Simulation summary

* Ba₂As (Pnma), Ge at the As position (Ge_As), substituted fraction x = 1/8: r2SCAN meta-GGA lattice constant a 8.223 Å, lattice constant b 5.065 Å, lattice constant c 10.75 Å, mean distance from the doped site to its 9 nearest neighbours 3.546 Å, change in volume per atom 0.878 %
* Cu3Au-type Pt₃Ti, Mg at the Ti position (Mg_Ti), substituted fraction x = 1/8: DFT (PBEsol) (remark: doubtful) density of states within about 0.4 eV of the Fermi level 0.439 states/eV per atom
* FeSi-type RuGe, Se at the Ru position (Se_Ru), substituted fraction x = 1/16: DFT (PBEsol) (remark: doubtful: the moment doesn't fit the electron count, so bands are partly filled on this k-mesh) net spin moment of the cell 1.452 μB, largest spin moment on one atom 0.138 μB
* FeScSi (I4/mmm): DFT (PBEsol) bulk modulus 120 GPa
* RhCoAs₂S₂ (P2₁): HSE06 hybrid DFT onset of strong absorption (10 per μm) 2.331 eV, reflectance at 589 nm 39.86 %, refractive index at 589 nm 4.425, extinction coefficient at 589 nm 0.024, refractive index at 193 nm 2.130, extinction coefficient at 193 nm 2.427
* W4B3 (C2/m), (010) surface, 7.7 Å film: r2SCAN meta-GGA surface energy 3.62 J/m2
* chalcopyrite copper aluminum diselenide (I4̄2d), Ir at the Al position (Ir_Al), substituted fraction x = 1/10: DFT (PBEsol) (remark: doubtful) substitution energy 3.71 eV
* GaTaO4 (Pbcn), (010) surface, 11.6 Å film: r2SCAN+D3(BJ) ionization energy 7.35 eV
* In₄Cu (P4/nbm): r2SCAN meta-GGA (remark: doubtful) bulk modulus 52 GPa
* ZrSi₂C₃ (Pmm2), neutral C vacancy (V_C) (site 4 of 4), 48-atom host supercell: r2SCAN meta-GGA mean outward shift of the defect site's first shell of neighbours 0.240 Å, largest shift of a host atom 0.395 Å
* Ga₂Tb (P6/mmm), (112̄0)-oriented surface, 4.2-Å-thick slab: DFT (PBEsol) spin polarisation near the Fermi level -75.54 %, largest spin moment on one atom 5.847 μB
* Zn₂CuPd₆ (Fmmm), (100)-oriented surface, 6.0-Å-thick slab: r2SCAN meta-GGA density of states within about 0.2 eV of the Fermi level 0.594 states/eV per atom
* AgBaAsTe₃ (P2₁/m), (110)-oriented surface, 11.6-Å-thick slab: rev-vdW-DF2 (remark: doubtful: it includes the strain energy of another functional's geometry) surface energy 0.45 J/m2
* RbCaSb (P4/nmm), (100) surface, 16.0 Å film: DFT-LDA (remark: doubtful: it includes the strain energy of another functional's geometry) surface energy 0.53 J/m2
* Pd₁₂VY₃ (P4/mmm), neutral Pd vacancy (Vac_Pd) (site 1 of 5), 32-atom host supercell: r2SCAN meta-GGA density of states within about 0.4 eV of the Fermi level 0.463 states/eV per atom
* PdPtRhNb (I4̄m2), Ir at the Rh position (Ir_Rh), doped with 20% iridium: HSE06 hybrid DFT density of states within about 0.4 eV of the Fermi level 0.435 states/eV per atom
* high-temperature WLa₂O₆, (100)-oriented surface, 11.0-Å-thick slab: DFT (PBEsol) ionization energy 7.02 eV
* Bi₃O₄Br (P4/mmm), neutral Bi vacancy (V_Bi) (8-fold site), 32-atom host supercell: HSE06 hybrid DFT (remark: doubtful) calculated widest gap near the Fermi level 0.920 eV
* Au3Cu (Pmmn), (100) surface, 11.6 Å film: HSE06 hybrid DFT (remark: doubtful) work function 5.02 eV
* Rh₂IrCoTi₂ (P2/c): HSEsol calculated band gap 0.00 eV
* MoWSnS₆, freestanding sheet: vdW-DF2 ionization energy 6.15 eV
* ScYK₂Te₈ (P422): PET-OMat-S (machine-learned potential) volume 34.0 Å³/atom
* RhIrLaSb₂ (P4/nmm), (100)-oriented surface, 6.8-Å-thick slab: HSE06 hybrid DFT density of states within about 0.2 eV of the Fermi level 0.481 states/eV per atom
* Ca₂Sr₃Ba₄ (C2/m), (110)-oriented surface, 12.5-Å-thick slab: r2SCAN meta-GGA work function 2.46 eV